DFT results

TiMo4 in C2/m was studied in DFT (PBEsol), where its volume equals 15.3 Å³ per atom.